First-principles data

1. Ge, substitutional cadmium, at the measured lattice, charge -1, spin 1/2, about Cs symmetry, nucleus: Ge with 4 Ge at 2.45 Å, 3.93 Å from the atom with the most spin, mean of 2 alike: PBEsol on HSE06 geometries (remark: probably depends on the cell's size; sensitive to the k-mesh; the isotropic part lacks core polarization) isotropic component of the germanium-73 hyperfine tensor -3.66 MHz, anisotropic ⁷³Ge hyperfine coupling constant b (A∥ = a + 2b) -1.66 MHz
2. tetragonal GeO2, germanium-site osmium, charge +1, spin 3/2, about D2h symmetry, nucleus: Ge with 6 O at 1.85 to 1.90 Å, 3.47 Å from the atom with the most spin, mean of 4 alike: DD-PBE0 on HSE06 geometries (remark: the ground state is unsure; the isotropic part lacks core polarization) isotropic component of the germanium-73 hyperfine tensor -0.81 MHz, anisotropic ⁷³Ge hyperfine coupling constant b (A∥ = a + 2b) -0.13 MHz